Relaxed structures from a DFT study of an O vacancy near the interface of orthorhombic HfO2(100) on amorphous Al2O3

They can include metastable forms and reference structures, such as a clean host or a free molecule. Learned potentials proposed many of the starting structures, and made any amorphous part.

A periodic cell (Al54Hf50O180, charge +2), relaxed in r2SCAN:
284
Lattice="11.2608 0 0 0.0512 11.2991 0 0 0 24.4026" pbc="T T T"
O 6.195 1.49 0.087
O 1.357 3.402 0.142
O 4.722 4.611 0.143
O 8.448 6.215 0.086
O 3.766 8.054 0.096
O 4.474 10.696 0.089
O 6.748 8.575 0.342
O 10.062 10.031 0.304
O 8.923 2.169 0.46
O 10.986 6.465 0.527
O 1.827 10.944 0.545
Hf 6.4 10.933 0.952
Hf 1.888 1.671 1.122
Hf 8.772 4.281 1.098
Hf 4.025 6.321 1.159
Hf 11.087 8.348 1.2
Hf 5.535 2.962 1.438
Hf 0.982 5.054 1.413
Hf 9.838 0.619 1.531
Hf 3.272 9.666 1.469
Hf 7.652 7.319 1.616
O 3.762 1.834 1.79
O 5.978 6.222 1.919
O 8.161 10.832 1.946
O 10.532 3.99 2.038
O 1.58 8.5 2.025
O 9.474 7.943 2.441
O 0.429 1.15 2.483
O 7.281 3.409 2.496
O 2.737 5.63 2.522
O 5.097 10.153 2.482
O 6.035 1.211 2.68
O 3.855 7.941 2.735
O 1.594 3.399 2.752
O 8.35 5.654 2.767
O 10.59 10.229 2.792
O 4.852 4.027 3.102
O 0.377 6.344 3.112
O 2.671 10.861 3.114
O 9.355 1.725 3.202
O 7.139 8.524 3.228
Hf 4.339 0.626 3.726
Hf 11.091 2.881 3.763
Hf 6.569 5.115 3.781
Hf 2.095 7.406 3.804
Hf 8.843 9.67 3.755
Hf 7.527 1.836 4.077
Hf 3.052 4.063 4.105
Hf 9.858 6.344 4.11
Hf 5.318 8.63 4.103
Hf 0.824 10.876 4.089
O 3.167 2.01 4.591
O 5.404 6.551 4.585
O 0.931 8.827 4.622
O 7.684 11.077 4.623
O 9.96 4.315 4.651
O 0.137 1.299 5.109
O 6.891 3.57 5.111
O 2.4 5.81 5.103
O 9.188 8.095 5.1
O 4.666 10.375 5.116
O 5.776 1.309 5.342
O 8.048 5.826 5.337
O 1.304 3.537 5.375
O 3.547 8.091 5.357
O 10.31 10.35 5.375
O 8.774 2.038 5.816
O 4.312 4.274 5.802
O 11.08 6.558 5.816
O 6.547 8.815 5.84
O 2.071 11.054 5.824
Hf 1.935 1.791 6.395
Hf 8.697 4.093 6.391
Hf 4.209 6.339 6.377
Hf 10.959 8.62 6.395
Hf 6.474 10.872 6.393
Hf 9.929 0.633 6.717
Hf 5.462 2.871 6.734
Hf 0.96 5.121 6.725
Hf 7.737 7.402 6.711
Hf 3.249 9.663 6.744
O 6.047 6.22 7.208
O 3.761 1.704 7.274
O 10.521 3.962 7.279
O 1.528 8.54 7.269
O 8.282 10.767 7.285
O 0.464 1.121 7.711
O 7.239 3.409 7.725
O 2.747 5.645 7.679
O 9.515 7.927 7.75
O 5.046 10.172 7.788
O 6.123 1.147 8.003
O 1.604 3.382 8.025
O 8.418 5.654 7.953
O 3.895 7.92 7.965
O 10.619 10.17 7.982
O 0.397 6.249 8.447
O 9.37 1.749 8.47
O 4.889 3.962 8.468
O 7.165 8.467 8.459
O 2.692 10.759 8.489
Hf 4.377 0.58 9.037
Hf 11.065 2.858 9.03
Hf 6.603 5.14 8.987
Hf 2.127 7.359 8.985
Hf 8.829 9.68 9.059
Hf 9.853 6.367 9.341
Hf 0.828 10.78 9.287
Hf 7.573 1.841 9.411
Hf 3.092 3.997 9.357
Hf 5.373 8.55 9.391
O 5.35 6.502 9.799
O 3.171 1.953 9.906
O 0.933 8.763 9.888
O 7.68 11.113 9.947
O 10.014 4.335 9.972
O 2.435 5.728 10.217
O 0.183 1.206 10.278
O 6.966 3.584 10.333
O 9.265 8.098 10.392
O 8.024 5.866 10.51
O 4.718 10.315 10.485
O 3.512 8.039 10.628
O 10.27 10.395 10.59
O 5.712 1.34 10.688
O 1.297 3.474 10.7
O 6.727 8.861 11.005
O 8.832 2.022 11.154
O 4.332 4.232 11.195
O 11.067 6.585 11.175
O 2.08 10.885 11.173
Hf 1.863 1.565 11.502
Hf 8.589 4.153 11.63
Hf 4.088 6.266 11.599
Hf 11.021 8.72 11.62
Hf 6.489 10.831 11.691
Hf 0.796 5.034 11.896
Hf 7.849 7.397 11.933
Hf 9.962 0.614 12.147
Hf 3.382 9.524 12.084
Hf 5.329 2.755 12.185
O 5.89 6.782 12.324
O 10.399 4.083 12.637
O 3.41 1.966 12.711
O 2.377 5.884 12.719
O 8.393 10.63 12.652
O 1.497 8.502 12.753
O 0.391 1.622 12.912
O 7.089 3.412 12.949
O 8.323 5.697 13.065
O 9.654 8.065 13.092
O 11.055 10.312 13.083
O 6.131 0.955 13.199
O 5.196 9.801 13.153
O 3.81 7.696 13.393
O 7.37 8.223 13.818
O 9.372 1.94 13.912
Al 10.914 2.95 13.934
O 1.365 3.845 13.891
Al 5.613 7.758 13.869
O 2.858 10.421 13.87
Al 2.115 7.137 14.013
Al 8.651 9.488 14.042
Al 2.902 2.888 14.144
O 4.429 3.783 14.094
Al 1.191 9.891 14.158
Al 7.864 2.717 14.357
O 0.334 6.332 14.415
Al 7.667 5.725 14.697
Al 10.17 7.337 14.688
Al 6.375 0.37 14.833
O 5.924 6.072 14.786
Al 4.204 9.927 14.973
Al 4.491 5.132 15.19
O 7.776 10.559 15.222
O 1.576 8.393 15.256
O 8.041 4.139 15.41
Al 0.976 4.931 15.381
O 2.774 5.782 15.356
O 10.005 9.027 15.372
O 6.909 1.866 15.534
O 2.411 2.103 15.535
O 5.249 8.5 15.458
O 10.759 3.856 15.573
O 0.787 10.956 15.604
O 8.921 6.569 15.695
O 5.061 11.276 15.804
Al 1.715 0.895 16.472
O 3.219 9.912 16.498
Al 9.326 4.005 16.635
Al 10.986 9.942 16.55
Al 2.206 8.603 16.913
Al 8.199 10.289 16.91
O 4.472 4.858 16.954
Al 6.109 8.112 16.954
Al 7.267 2.01 17.23
O 1.161 5.214 17.205
O 9.021 2.352 17.263
O 7.852 8.609 17.27
Al 2.926 5.637 17.435
O 6.649 6.447 17.425
O 9.797 10.896 17.413
Al 8.548 6.868 17.55
Al 4.346 10.922 17.481
O 7.264 0.293 17.742
O 0.526 1.437 17.691
O 2.838 0.657 17.846
O 3.086 7.359 17.755
O 0.713 9.13 17.778
O 5.33 9.335 17.91
Al 5.926 4.889 17.97
O 8.899 5.08 17.982
Al 10.124 1.249 18.109
O 6.416 3.208 18.103
O 10.266 7.123 18.243
Al 0.213 5.826 18.579
O 5.041 0.134 19.068
Al 1.679 1.123 19.134
O 3.109 5.342 19.274
Al 11.294 8.309 19.266
Al 6.93 0.02 19.457
O 1.196 6.976 19.485
Al 4.994 9.229 19.608
O 10.167 2.063 19.724
O 1.663 2.865 19.728
Al 3.038 7.237 19.72
O 10.773 4.726 19.76
O 5.824 4.967 19.763
O 3.204 9.191 19.811
Al 8.963 5.13 19.949
O 7.851 6.793 19.866
O 4.941 7.479 19.945
O 0.578 11.157 19.887
O 8.74 0.115 20.056
O 9.777 8.874 20.119
O 4.439 2.803 20.221
Al 3.06 3.875 20.205
O 6.79 1.552 20.315
Al 6.274 3.294 20.271
O 8.109 3.65 20.293
Al 4.454 1.065 20.43
Al 0.061 3.192 20.375
O 6.486 9.898 20.377
O 2.761 0.589 20.525
Al 6.209 6.462 20.507
Al 8.579 1.918 20.603
Al 10.282 10.564 20.575
Al 2.06 10.236 20.704
O 0.814 8.947 20.935
Al 8.88 7.667 21.141
O 9.252 5.958 21.594
O 2.957 7.174 21.815
O 2.571 4.271 21.932
O 5.015 0.313 21.973
O 0.208 2.776 22.096
Al 6.312 10.288 22.094
O 6.213 3.329 22.165
O 7.747 8.627 22.172
O 10.371 10.629 22.337
O 8.749 1.991 22.37
O 0.462 6.284 22.44
O 6.138 6.26 22.407
Al 0.373 8.047 22.361
O 2.748 10.091 22.414
O 5.24 8.892 22.465
Al 2.129 5.855 22.649
O 9.91 8.028 22.817
Al 3.552 8.534 22.789
Al 1.79 2.97 22.88
Al 3.642 0.152 23.1
Al 5.95 4.671 23.247
Al 6.5 7.862 23.152
Al 9.031 9.692 23.184
Al 10.003 6.009 23.269
O 2.733 1.607 23.407
Al 7.311 2.348 23.371
Al 10.159 2.479 23.399
O 7.487 10.739 23.404
O 9.948 4.242 23.769
O 0.881 8.884 23.807
Al 0.365 10.663 23.784
O 11.135 1.111 24.225
O 7.069 3.869 24.375
O 2.358 5.825 24.392

A periodic cell (Al54Hf50O180, charge +1, net moment 1 μB), relaxed in r2SCAN:
284
Lattice="11.2608 0 0 0.0512 11.2991 0 0 0 24.4026" pbc="T T T"
O 6.16 1.42 0.05
O 7.122 3.695 0.025
O 2.364 5.781 0.01
O 1.329 3.376 0.126
O 3.732 8.022 0.123
O 4.432 10.672 0.121
O 4.88 4.704 0.188
O 6.573 8.71 0.437
O 10.149 10.043 0.358
O 10.819 6.333 0.458
O 1.816 10.922 0.546
O 9.07 2.171 0.579
Hf 6.405 10.819 0.917
Hf 1.884 1.642 1.102
Hf 8.794 4.157 1.149
Hf 10.97 8.249 1.127
Hf 4.073 6.312 1.195
Hf 5.559 2.926 1.415
Hf 1.006 5.021 1.427
Hf 3.223 9.633 1.472
Hf 9.867 0.572 1.56
Hf 7.679 7.454 1.577
O 3.756 1.837 1.769
O 10.567 3.943 2.029
O 1.48 8.465 2.009
O 8.16 10.822 1.969
O 5.942 6.354 2.076
O 0.445 1.151 2.49
O 7.294 3.412 2.526
O 2.745 5.623 2.534
O 5.068 10.146 2.508
O 8.38 5.684 2.624
O 9.511 7.944 2.572
O 6.029 1.235 2.706
O 1.608 3.399 2.745
O 3.787 7.962 2.771
O 10.557 10.273 2.875
O 4.866 4.037 3.086
O 0.353 6.293 3.076
O 2.651 10.854 3.116
O 9.359 1.718 3.243
O 7.143 8.545 3.248
Hf 4.338 0.612 3.71
Hf 6.571 5.168 3.722
Hf 11.092 2.872 3.769
Hf 2.043 7.4 3.787
Hf 8.835 9.69 3.803
Hf 7.519 1.851 4.088
Hf 3.068 4.063 4.094
Hf 9.832 6.369 4.1
Hf 5.297 8.619 4.093
Hf 0.824 10.873 4.101
O 3.159 2.004 4.585
O 9.93 4.313 4.621
O 5.387 6.544 4.63
O 0.912 8.826 4.64
O 7.678 11.098 4.659
O 0.134 1.296 5.122
O 6.876 3.592 5.116
O 2.386 5.807 5.1
O 4.66 10.373 5.124
O 9.169 8.107 5.157
O 8.037 5.85 5.282
O 5.763 1.312 5.356
O 1.294 3.536 5.367
O 3.528 8.09 5.372
O 10.307 10.35 5.422
O 8.763 2.05 5.842
O 4.284 4.265 5.817
O 11.076 6.559 5.796
O 6.532 8.821 5.848
O 2.07 11.053 5.841
Hf 1.937 1.793 6.387
Hf 8.68 4.104 6.365
Hf 4.199 6.341 6.374
Hf 10.949 8.62 6.411
Hf 6.464 10.876 6.396
Hf 9.92 0.641 6.726
Hf 5.464 2.879 6.724
Hf 0.955 5.12 6.709
Hf 7.726 7.411 6.708
Hf 3.25 9.66 6.741
O 6.042 6.218 7.213
O 3.756 1.705 7.28
O 10.51 3.96 7.266
O 1.521 8.547 7.284
O 8.27 10.772 7.304
O 0.461 1.124 7.716
O 7.238 3.415 7.731
O 2.732 5.646 7.683
O 9.507 7.929 7.771
O 5.039 10.172 7.802
O 8.415 5.66 7.932
O 6.117 1.152 8.01
O 1.598 3.384 8.017
O 3.89 7.919 7.973
O 10.609 10.173 8.004
O 0.386 6.254 8.439
O 9.367 1.748 8.487
O 4.886 3.967 8.472
O 7.157 8.468 8.464
O 2.689 10.76 8.501
Hf 4.369 0.586 9.034
Hf 11.059 2.862 9.018
Hf 6.598 5.144 8.978
Hf 2.117 7.362 8.981
Hf 8.82 9.685 9.065
Hf 3.084 4.004 9.344
Hf 9.844 6.374 9.334
Hf 0.825 10.783 9.288
Hf 7.564 1.848 9.409
Hf 5.364 8.555 9.391
O 5.342 6.504 9.8
O 3.165 1.961 9.906
O 0.927 8.765 9.897
O 10.005 4.338 9.966
O 7.677 11.122 9.959
O 2.427 5.73 10.216
O 0.177 1.21 10.28
O 6.959 3.588 10.336
O 9.259 8.101 10.401
O 8.018 5.871 10.502
O 4.713 10.319 10.494
O 3.505 8.045 10.629
O 10.263 10.398 10.602
O 5.704 1.344 10.689
O 1.289 3.477 10.691
O 6.725 8.867 11.008
O 8.825 2.027 11.162
O 4.323 4.235 11.198
O 11.062 6.588 11.171
O 2.075 10.889 11.18
Hf 1.859 1.57 11.495
Hf 8.586 4.155 11.623
Hf 4.084 6.27 11.593
Hf 11.016 8.723 11.623
Hf 6.486 10.835 11.691
Hf 0.794 5.038 11.885
Hf 7.846 7.4 11.931
Hf 9.96 0.616 12.145
Hf 3.379 9.528 12.085
Hf 5.323 2.759 12.18
O 5.886 6.788 12.317
O 10.399 4.087 12.633
O 3.408 1.957 12.709
O 2.37 5.889 12.712
O 8.389 10.633 12.666
O 1.493 8.506 12.756
O 0.39 1.623 12.909
O 7.084 3.412 12.946
O 8.316 5.697 13.06
O 9.65 8.063 13.097
O 11.052 10.314 13.09
O 6.13 0.956 13.199
O 5.195 9.804 13.162
O 3.807 7.697 13.383
O 7.365 8.222 13.82
O 9.376 1.94 13.908
Al 10.915 2.951 13.928
O 1.369 3.839 13.888
Al 5.607 7.759 13.864
O 2.857 10.422 13.875
Al 2.115 7.138 14.01
Al 8.65 9.484 14.05
Al 2.9 2.872 14.145
O 4.426 3.77 14.091
Al 1.188 9.892 14.161
Al 7.863 2.709 14.345
O 0.333 6.334 14.416
Al 7.664 5.723 14.695
Al 10.167 7.333 14.693
Al 6.38 0.355 14.826
O 5.917 6.065 14.767
Al 4.202 9.931 14.978
Al 4.485 5.129 15.174
O 7.773 10.543 15.241
O 2.775 5.783 15.334
O 1.584 8.395 15.255
O 8.042 4.131 15.396
Al 0.984 4.931 15.371
O 10.008 9.023 15.375
O 6.938 1.839 15.527
O 2.407 2.085 15.535
O 5.235 8.492 15.455
O 10.763 3.857 15.565
O 0.785 10.955 15.61
O 8.917 6.565 15.692
O 5.064 11.28 15.804
Al 1.729 0.88 16.49
O 3.213 9.929 16.504
Al 9.326 3.993 16.62
Al 10.982 9.941 16.554
O 4.469 4.844 16.932
Al 6.103 8.104 16.949
Al 2.21 8.606 16.912
Al 8.191 10.28 16.934
Al 7.291 1.986 17.222
O 1.178 5.197 17.192
O 9.045 2.339 17.256
O 7.848 8.598 17.276
Al 2.937 5.623 17.438
O 6.646 6.433 17.386
O 9.795 10.888 17.427
Al 4.359 10.927 17.488
Al 8.535 6.862 17.566
O 0.541 1.41 17.718
O 3.085 7.348 17.733
O 7.275 0.288 17.78
O 0.716 9.133 17.776
O 2.862 0.67 17.863
Al 5.942 4.857 17.925
O 5.342 9.353 17.884
O 6.418 3.183 18.044
O 8.879 5.064 17.96
Al 10.135 1.239 18.124
O 10.277 7.102 18.223
Al 0.234 5.818 18.561
O 5.053 0.099 19.102
Al 1.701 1.107 19.165
O 3.11 5.323 19.272
Al 0.037 8.301 19.255
Al 6.942 0.015 19.506
O 1.208 6.969 19.467
Al 5.003 9.25 19.587
O 10.163 2.044 19.74
O 10.779 4.691 19.698
O 5.842 4.959 19.694
Al 3.055 7.242 19.701
O 1.677 2.845 19.756
O 7.865 6.786 19.817
O 4.934 7.488 19.843
O 3.208 9.197 19.779
Al 8.96 5.102 19.886
O 0.586 11.166 19.943
O 8.736 0.107 20.104
O 9.781 8.863 20.096
Al 3.082 3.86 20.22
O 4.463 2.789 20.258
Al 6.274 3.336 20.337
O 8.119 3.624 20.274
O 6.769 1.559 20.373
Al 0.062 3.18 20.369
Al 6.184 6.47 20.444
O 6.517 9.851 20.379
O 2.797 0.573 20.544
Al 4.502 1.046 20.473
Al 8.579 1.904 20.637
Al 10.28 10.535 20.62
Al 2.086 10.222 20.717
O 0.835 8.932 20.903
Al 8.893 7.641 21.122
O 9.301 5.908 21.508
O 2.984 7.175 21.811
O 2.596 4.226 21.941
O 5.068 0.245 21.995
O 0.165 2.815 22.105
Al 6.387 10.153 22.125
O 6.253 3.499 22.195
O 6.032 6.283 22.208
O 7.788 8.569 22.218
Al 0.463 8.008 22.323
O 8.691 1.965 22.42
O 0.58 6.221 22.378
O 2.793 10.044 22.409
O 10.357 10.523 22.376
O 5.314 8.803 22.527
Al 2.247 5.815 22.663
O 9.991 7.897 22.741
Al 3.629 8.501 22.809
Al 1.773 2.935 22.869
Al 3.67 0.119 23.103
Al 10.196 5.922 23.078
Al 7.138 2.322 23.25
Al 6.6 7.692 23.262
Al 9.043 9.547 23.297
O 2.731 1.574 23.383
Al 10.12 2.46 23.425
Al 6.275 4.916 23.383
O 7.532 10.684 23.428
O 9.795 4.272 23.716
O 0.889 8.831 23.794
Al 0.374 10.624 23.792
O 11.155 1.087 24.183
O 7.425 6.279 24.209

A periodic cell (Al54Hf50O180), relaxed in r2SCAN:
284
Lattice="11.2608 0 0 0.0512 11.2991 0 0 0 24.4026" pbc="T T T"
O 6.226 1.506 0.096
O 8.568 6.186 0.145
O 3.588 8.149 0.107
O 4.48 10.723 0.108
O 1.383 3.398 0.151
O 4.691 4.451 0.239
O 10.044 10.039 0.329
O 6.888 8.833 0.404
O 9.001 2.196 0.521
O 11.082 6.47 0.514
O 1.818 10.946 0.55
Hf 6.435 10.894 0.921
Hf 4.165 6.366 0.99
Hf 1.909 1.662 1.125
Hf 8.813 4.271 1.122
Hf 11.075 8.338 1.209
Hf 5.552 2.954 1.447
Hf 1.074 5.07 1.402
Hf 9.851 0.627 1.546
Hf 7.53 7.274 1.516
Hf 3.268 9.69 1.48
O 3.772 1.793 1.819
O 8.172 10.898 1.996
O 10.588 4.045 2.069
O 5.936 6.175 2.091
O 1.555 8.549 2.061
O 9.428 7.934 2.383
O 0.442 1.153 2.485
O 7.314 3.402 2.52
O 2.808 5.632 2.492
O 5.105 10.169 2.497
O 6.051 1.213 2.721
O 3.877 7.961 2.714
O 1.635 3.387 2.751
O 8.342 5.659 2.777
O 10.589 10.217 2.814
O 0.399 6.367 3.111
O 2.669 10.874 3.146
O 9.388 1.743 3.233
O 4.895 3.943 3.189
O 7.128 8.488 3.215
Hf 4.353 0.633 3.721
Hf 8.817 9.64 3.71
Hf 11.117 2.89 3.755
Hf 6.58 5.109 3.804
Hf 2.135 7.394 3.758
Hf 7.54 1.827 4.066
Hf 3.08 4.076 4.08
Hf 9.855 6.336 4.063
Hf 5.321 8.626 4.089
Hf 0.828 10.854 4.091
O 3.175 2.011 4.616
O 5.416 6.551 4.642
O 0.959 8.81 4.644
O 7.699 11.058 4.642
O 9.966 4.31 4.659
O 0.155 1.291 5.113
O 6.912 3.545 5.146
O 2.413 5.811 5.102
O 9.2 8.077 5.077
O 4.676 10.367 5.128
O 5.786 1.297 5.362
O 1.305 3.541 5.371
O 8.057 5.814 5.352
O 3.553 8.088 5.357
O 10.322 10.334 5.39
O 8.79 2.024 5.839
O 4.314 4.272 5.835
O 11.073 6.542 5.818
O 6.565 8.812 5.847
O 2.076 11.046 5.846
Hf 1.946 1.79 6.378
Hf 8.707 4.077 6.386
Hf 4.215 6.335 6.374
Hf 10.972 8.597 6.371
Hf 6.487 10.861 6.384
Hf 9.944 0.616 6.706
Hf 5.473 2.862 6.727
Hf 0.965 5.119 6.706
Hf 7.741 7.39 6.699
Hf 3.258 9.654 6.731
O 6.053 6.215 7.232
O 3.766 1.691 7.288
O 10.531 3.953 7.289
O 1.532 8.53 7.282
O 8.289 10.762 7.302
O 0.47 1.112 7.717
O 7.246 3.399 7.744
O 2.741 5.64 7.686
O 9.511 7.92 7.745
O 5.051 10.16 7.796
O 6.13 1.136 8.012
O 1.613 3.369 8.021
O 8.424 5.64 7.962
O 3.899 7.91 7.971
O 10.626 10.153 7.99
O 9.378 1.737 8.485
O 4.895 3.951 8.483
O 0.395 6.242 8.453
O 7.167 8.455 8.469
O 2.698 10.741 8.503
Hf 4.378 0.572 9.026
Hf 11.07 2.847 9.02
Hf 6.604 5.131 8.987
Hf 2.125 7.351 8.978
Hf 8.833 9.67 9.047
Hf 3.091 3.991 9.344
Hf 9.851 6.358 9.333
Hf 0.831 10.766 9.28
Hf 7.576 1.833 9.404
Hf 5.372 8.54 9.385
O 5.345 6.492 9.809
O 3.175 1.945 9.912
O 0.93 8.751 9.899
O 10.017 4.324 9.982
O 7.683 11.102 9.955
O 2.433 5.716 10.218
O 0.183 1.189 10.282
O 6.964 3.57 10.344
O 9.26 8.085 10.394
O 8.021 5.853 10.517
O 4.718 10.303 10.492
O 3.505 8.03 10.631
O 10.265 10.382 10.594
O 5.71 1.329 10.684
O 1.295 3.46 10.694
O 6.722 8.847 11.016
O 8.83 2.012 11.163
O 4.326 4.222 11.207
O 11.059 6.575 11.182
O 2.082 10.872 11.181
Hf 1.865 1.552 11.493
Hf 8.585 4.141 11.63
Hf 4.079 6.255 11.598
Hf 11.012 8.706 11.619
Hf 6.488 10.817 11.681
Hf 0.787 5.019 11.886
Hf 7.842 7.382 11.936
Hf 9.965 0.602 12.14
Hf 3.379 9.51 12.086
Hf 5.325 2.737 12.177
O 5.881 6.771 12.327
O 10.393 4.072 12.643
O 3.404 1.951 12.715
O 2.358 5.879 12.712
O 8.387 10.624 12.665
O 1.486 8.49 12.758
O 0.394 1.613 12.908
O 7.084 3.388 12.951
O 8.307 5.68 13.076
O 9.639 8.052 13.094
O 11.05 10.3 13.082
O 6.103 0.93 13.185
O 5.19 9.781 13.167
O 3.798 7.679 13.39
O 7.356 8.209 13.821
O 9.382 1.921 13.909
Al 10.917 2.935 13.935
O 1.357 3.84 13.889
Al 5.6 7.75 13.869
O 2.846 10.406 13.874
Al 2.097 7.126 14.014
Al 8.636 9.472 14.048
Al 2.885 2.868 14.145
O 4.408 3.766 14.102
Al 1.178 9.876 14.161
Al 7.876 2.698 14.35
O 0.309 6.325 14.422
Al 7.654 5.705 14.714
Al 10.139 7.319 14.699
Al 6.359 0.335 14.813
O 5.906 6.05 14.781
Al 4.184 9.914 14.983
Al 4.458 5.129 15.178
O 7.748 10.521 15.234
O 2.746 5.784 15.338
O 1.566 8.385 15.26
O 8.049 4.113 15.408
Al 0.959 4.927 15.38
O 9.988 9.013 15.37
O 6.935 1.815 15.502
O 2.362 2.077 15.522
O 5.22 8.479 15.462
O 10.756 3.834 15.575
O 0.759 10.941 15.603
O 8.892 6.562 15.709
O 5.043 11.273 15.796
Al 1.679 0.878 16.482
O 3.191 9.922 16.503
Al 9.325 3.966 16.649
Al 10.953 9.933 16.554
O 4.423 4.846 16.935
Al 2.179 8.609 16.922
Al 8.158 10.262 16.931
Al 6.075 8.091 16.965
Al 7.273 1.968 17.199
O 1.14 5.214 17.203
O 9.022 2.31 17.271
O 7.814 8.584 17.287
Al 2.901 5.64 17.447
O 6.619 6.416 17.405
O 9.759 10.866 17.422
Al 4.329 10.931 17.483
Al 8.512 6.849 17.613
O 0.484 1.395 17.707
O 3.066 7.361 17.741
O 7.228 0.271 17.755
O 2.822 0.673 17.844
O 0.688 9.14 17.786
Al 5.903 4.834 17.91
O 5.307 9.349 17.891
O 6.396 3.179 17.974
O 8.925 5.057 17.982
Al 10.086 1.202 18.182
O 10.252 7.135 18.234
Al 0.19 5.836 18.577
O 5.019 0.119 19.09
Al 1.656 1.127 19.138
O 3.08 5.343 19.272
Al 11.252 8.313 19.279
Al 6.91 0.04 19.488
O 1.179 6.994 19.468
Al 4.979 9.252 19.597
O 10.147 2.115 19.745
O 1.648 2.873 19.704
O 5.794 4.937 19.673
Al 3.025 7.251 19.724
O 10.773 4.749 19.784
O 7.888 6.788 19.773
O 3.183 9.207 19.805
O 4.93 7.489 19.858
O 0.535 11.176 19.906
O 8.75 0.163 20.01
Al 8.96 5.141 19.971
O 9.724 8.87 20.148
O 4.42 2.793 20.247
Al 3.045 3.874 20.202
O 6.767 1.585 20.337
O 8.064 3.68 20.305
Al 0.064 3.212 20.396
Al 6.229 3.339 20.387
Al 6.209 6.453 20.376
O 6.501 9.872 20.363
O 2.737 0.594 20.515
Al 4.441 1.049 20.46
Al 8.56 1.96 20.621
Al 10.247 10.554 20.607
Al 2.034 10.245 20.71
O 0.774 8.96 20.928
Al 8.795 7.667 21.196
O 9.227 5.966 21.602
O 2.931 7.189 21.764
O 2.534 4.272 21.907
O 5.016 0.236 21.956
O 0.214 2.765 22.103
O 6.235 6.198 22.126
Al 6.342 10.136 22.118
O 6.14 3.426 22.226
O 7.64 8.575 22.26
O 8.708 2.049 22.393
O 0.446 6.305 22.416
Al 0.315 8.066 22.36
O 2.713 10.108 22.408
O 10.314 10.611 22.358
O 5.186 8.833 22.508
Al 2.115 5.868 22.612
O 9.861 8.025 22.834
Al 3.492 8.54 22.788
Al 1.798 2.967 22.89
Al 3.658 0.138 23.103
Al 8.955 9.664 23.243
Al 7.219 2.425 23.33
Al 5.958 4.867 23.342
Al 10.012 5.999 23.284
Al 6.306 7.644 23.3
O 7.498 10.806 23.34
O 2.752 1.604 23.396
Al 10.149 2.479 23.418
O 9.99 4.239 23.772
O 0.84 8.896 23.795
Al 0.332 10.661 23.791
O 11.141 1.105 24.209
O 2.422 5.811 24.331
O 7.103 3.914 24.389
